Computed values

Calculations on the complex formed by a fluorine-for-oxygen substitution and a scandium-for-hafnium substitution in ZrHfO₄ (space group No. 7) (polar orthorhombic phase, Hf and Zr in alternate (001) planes, charge -1, spin 1/2, on the O site with 2 Hf and 1 Zr at a mean 2.11 Å, about C1 symmetry, nucleus: Zr with 7 O at 2.02 to 2.30 Å, 3.52 Å from the atom with the most spin) with PBEsol on HSE06 geometries (remark: not checked against measurements) yield a quadrupole coupling eQVzz/h of ⁹¹Zr of 23.0 MHz.